First-principles data

(100)-oriented molybdenum with 1.3 × 10¹⁴ sulfur atoms/cm² added to its bare surface, recoil ejection of S from the surface, S knocked outward at 0° to the surface normal, no atom higher, 5 S-Mo bonds to the substrate, 0.79 nm² supercell at 0 K by r²SCAN molecular dynamics (remark: not checked against measurements; r2SCAN probably overstates the slab's magnetism) -> est. post-escape outward K.E. of S (recoil energy 7.391 eV) 0.22 eV, est. post-escape outward K.E. of S (recoil energy 10.02 eV) 2.93 eV